Simulation summary

Compound, Symmetry, System, Method, Remark, Result, lab value
CsNO2, "P3121, trigonal", "Ra substitutional on Cs, substituted fraction x = 1/9", r²SCAN, -, unit cell dimension a 5.857 Å; lattice constant c 7.883 Å; mean dopant–neighbour distance over the 10 closest atoms 3.034 Å; volume change per atom -3.346 %, -
Nb2Mn3Ge, "R-3m, rhombohedral", "neutral Ge antisite on the Nb site, 24-atom supercell", GGA-PBEsol, doubtful, cell spin magnetic moment 10.6 μB, -
GaGeTe3, P-31m, -, LDA, -, elastic tensor component C33 29.89 GPa; elastic tensor component C44 7.53 GPa; maximum phonon frequency at Γ (simulation cell) 275.9 1/cm; ν_VRH 0.281, -
MgCN2, "R-3m, rhombohedral", "Te substitutional on Mg, substituted fraction x = 1/8", r²SCAN, -, calculated largest spacing between adjacent energy levels near the Fermi level 1.678 eV; calculated HOMO-LUMO gap 1.678 eV, -
TiOBr, "Pmmn, orthorhombic", "Cl substitutional on Br, substituted fraction x = 1/8", TM, doubtful: it includes the strain energy of another functional's geometry, energy of substitution -0.5 eV, -
Si4As3NO2, P1, -, SevenNet-0 (machine-learned potential), -, volume per atom 18 Å³/atom, -
Rb6AlSb3, "P21/m, monoclinic", -, SOGGA11, -, calculated largest spacing between adjacent energy levels near the Fermi level 0.829 eV; calculated HOMO-LUMO gap 0.829 eV, -
Hg2Zn3Se5, Cm, "neutral Hg-on-Se antisite (site 2 of 3), 30-atom cell, from the pure elements", HSE06, -, defect formation energy 2.7 eV, -
Co2Pt2Ni3, "R3m, rhombohedral", -, r²SCAN, -, D(E) averaged from about 0.4 eV below to about 0.4 eV above EF 1.006 states/eV per atom; spin polarization around the Fermi energy -70.02 %; largest local spin magnetic moment μ_spin 2.083 μB, -
Sc3Pd2, P4/mbm, "(100) surface, 10.9 Å film", r2SCAN+rVV10, -, work function 3.7 eV, -
Hf3Co2Si2Ge, "Cmc21, orthorhombic", -, SOGGA, -, D(E) averaged from about 0.4 eV below to about 0.4 eV above EF 0.736 states/eV per atom; alloy formation enthalpy from the Cmcm parent compounds Hf3Co2Si3 and Hf3Co2Ge3 15.32 meV per atom, -
Nb3Ru(001) slab, "Cmcm, orthorhombic", thickness t = 9.0 Å, GGA-PBEsol, -, work function 4.5 eV, -
BiRu3O6, "R3, rhombohedral", -, r²SCAN, -, unit cell dimension a 5.537 Å; lattice constant c 12.99 Å, -
Sc2NiAs, "Amm2, orthorhombic", -, BEEF-vdW, -, calculated bandgap 0.0 eV, -
BaCaAs2, "P-62m, hexagonal", -, GGA-PBEsol, -, alloy formation enthalpy from the P-62m parent compounds CaAs and BaAs 30.02 meV per atom, -
Ru3RhAl4, I4/mmm, "(100) surface, 6.3 Å film", r2SCAN+D3(BJ), doubtful, D(E) averaged from about 0.2 eV below to about 0.2 eV above EF 0.683 states/eV per atom, -
RhCu7, "Fm-3m, cubic", "neutral Cu vacancy (next to 10 Cu and 2 Rh), Rh-rich case, periodic cell with 32 atoms", HSE06, doubtful: it includes the strain energy of another functional's geometry, defect formation energy 1.2 eV, -
Sc2ZnSnN4, "Pm, monoclinic", -, HSE06, -, calculated largest spacing between adjacent energy levels near the Fermi level 2.013 eV; calculated HOMO-LUMO gap 2.013 eV, -
Cu2C3S3, "P-1, triclinic", "Zn substitutional on Cu (site 3 of 3), substituted fraction x = 1/8", r²SCAN, "doubtful: the average over energy may be far from the value at the Fermi level itself, and can even change the other way", D(E) averaged from about 0.4 eV below to about 0.4 eV above EF 0.152 states/eV per atom, -
In8As7Sb, "R3, rhombohedral", "neutral As antisite on the In site (site 1 of 4), 32-atom simulation cell, with respect to the elemental phases", HSE06, doubtful: it includes the strain energy of another functional's geometry, defect formation energy 1.3 eV, -
YAl6, P4/nbm, "neutral Y interstitial, 28-atom cell, Al-rich", GGA-PBEsol, -, defect formation energy 0.7 eV, -
Ta4MoS3Se7, "Cm, monoclinic", "Cl substitutional on S (site 1 of 3), substituted fraction x = 1/9", r2SCAN+D3(BJ), "doubtful: the cells may differ in a second way, such as a distortion that only some of them made, so their differences needn't come from the stated change", D(E) averaged from about 0.4 eV below to about 0.4 eV above EF 0.490 states/eV per atom, -
Sc2TiRu3Si3, "Cm, monoclinic", "Sb substitutional on Si (next to 3 Ru, 4 Sc and 2 Ti), substituted fraction x = 1/9", vdW-DF, doubtful: it includes the strain energy of another functional's geometry, energy of substitution 1.1 eV, -
Ba2TlPCl2(11-20) slab, "P-6m2, hexagonal", thickness t = 8.9 Å, LDA, -, E_vac − E_VBM 3.1 eV, -
Hg2ZnSe3, "P3m1, trigonal", "I substitutional on Se (next to 4 Hg), substituted fraction x = 1/12", r²SCAN, -, unit cell dimension a 4.261 Å; lattice constant c 10.74 Å; mean dopant–neighbour distance over the 4 closest atoms 3.084 Å; volume change per atom 3.615 %, -
MnAu4Al2, "I4/mmm, tetragonal", "neutral Al vacancy, 28-atom supercell", GGA-PBEsol, -, D(E) averaged from about 0.4 eV below to about 0.4 eV above EF 0.471 states/eV per atom; spin polarization around the Fermi energy 2.27 %; largest local spin magnetic moment μ_spin 3.614 μB, -
θ-TaN, P-6m2, "(11-20) surface, 5.9 Å film", optB88-vdW, -, work function 4.7 eV, "TaN (phase not stated): work function = 4.3 eV (film, approximate, gate metal)"
V2CdCl6, "C2/m, monoclinic", "free-standing 2D crystal, number of layers: 1", r2SCAN+rVV10, not the ground state, mean nearest-neighbour distance 2.504 Å; thickness between the outermost atoms 2.864 Å; unit cell dimension a 3.672 Å; unit-cell parameter b 19.21 Å, -
Sn2PtS6, "C2/m, monoclinic", "free-standing 2D crystal, number of layers: 1", HSE06+D3, -, "calculated direct gap Eg,dir 2.915 eV; harmonic mean of the directional hole effective masses 0.528 m₀", -
Pd4Cu5, "I4/mmm, tetragonal", -, MACE-MPA-0 (machine-learned potential), -, volume per atom 14 Å³/atom, -
La3Au8Al3, P-1, "neutral Au vacancy (site 4 of 4), 28-atom cell, from the pure elements", PET-MAD-S 1.6 (machine-learned potential), -, defect formation energy 1.3 eV, -
MoIrSi, Pnma, "neutral Ir vacancy, 24-atom cell, from the pure elements", r2SCAN-L, doubtful: it includes the strain energy of another functional's geometry, defect formation energy 1.9 eV, -